First-principles data

Formula & Space group & System & Functional & Remark & ΔE_sub [eV] \\
\hline
CaHfN2 & No. 166 & point defect Cd_Ca, 1 of 16 replaced & DFT (PBEsol) & - & 3.21 \\
CsCl-type AlPd & - & point defect Ge_Al, 1 of 16 replaced & optB88-vdW & doubtful: it includes the strain energy of another functional's geometry & 1.60 \\
BaHf2O6Pb & No. 38 & point defect Nb_Hf, 1 of 6 replaced & vdW-DF3-opt2 & doubtful: it includes the strain energy of another functional's geometry & 3.34 \\
Cr2Rh & No. 227 & point defect Ni_Cr, 1 of 16 replaced & HSE06 hybrid DFT & - & -0.21 \\
Y4InS2 & P21/m & Ge substituting for In, 1 in 4 & r2SCAN meta-GGA & - & -0.49 \\
Fe3Al & Fm-3m & Sb substituting for Al, 1 in 8 & SevenNet-l3i5 (machine-learned potential) & - & 1.27 \\
CoNa2O4Sn & No. 10 & point defect N_O (3-fold site), 1 of 16 replaced & DFT (PBEsol) & doubtful & 2.99 \\
α-Sn & No. 227 & point defect Pb_Sn, 1 of 32 replaced & LDA+SOC & doubtful: it includes the strain energy of another functional's geometry & 0.41 \\
AlCuIn4Se8 & No. 111 & point defect Sb_Se (next to 1 Cu and 2 In), 1 of 16 replaced & DFT-LDA & doubtful: it includes the strain energy of another functional's geometry & 1.43 \\
AgAl5Co4 & No. 123 & point defect In_Ag, 1 of 4 replaced & MACE-MPA-0 (machine-learned potential) & - & 0.93 \\
YSc2In3N6 & Pmm2 & Ge substituting for In (site 1 of 3), 1 in 6 & optB86b-vdW & doubtful: it includes the strain energy of another functional's geometry & 0.93 \\
In3Pd2 & No. 164 & point defect Ca_In (11-fold site), 1 of 18 replaced & DFT (PBEsol) & - & -0.30 \\
PtS4Sn & No. 164 & point defect Se_S (site 1 of 4), 1 of 24 replaced & HSE06+D3(BJ) & doubtful: it includes the strain energy of another functional's geometry & 0.32 \\
Lu3Au3Sb4 & I-43d & As substituting for Sb, 1 in 16 & r2SCAN meta-GGA & - & 0.00 \\
CoGe2Hf2 & No. 65 & point defect Ni_Co, 1 of 6 replaced & DFT (PBEsol) & - & -0.06 \\
MnSb2S4 & P-1 & Cl substituting for S (site 2 of 4), 1 in 16 & r2SCAN meta-GGA & not the ground state; doubtful: it includes the strain energy of another functional's geometry & 0.37 \\
AlN7Sc6 & No. 148 & point defect O_N (next to 6 Sc), 1 of 14 replaced & r2SCAN+D3(BJ) & doubtful & -2.97 \\
Ni4UZn & No. 216 & point defect Al_Ni, 1 of 16 replaced & DFT-LDA & - & 0.08 \\
As3S6Sc & No. 11 & point defect P_S (site 2 of 6), 1 of 24 replaced & r2SCAN+D3(BJ)-ATM & doubtful: it includes the strain energy of another functional's geometry & 1.39 \\
RhPt3Al4 & R3 & Zn substituting for Pt, 1 in 12 & DFT (PBEsol) & - & 1.22 \\
η-carbide-type Cu3OTi3 & - & point defect F_O, 1 of 4 replaced & SevenNet-0 (machine-learned potential) & - & 1.96 \\
Li2O3Pt & No. 12 & point defect Cd_Li (site 1 of 3), 1 of 12 replaced & DFT (PBEsol) & - & 3.71 \\
Cd4ZnS4Te & I-4m2 & As substituting for S (next to 4 Cd), 1 in 12 & HSE06 hybrid DFT & doubtful: it includes the strain energy of another functional's geometry & 2.37 \\
Mg3BN3 & P4/mmm & Mn substituting for B, 1 in 8 & r2SCAN meta-GGA & - & 3.44 \\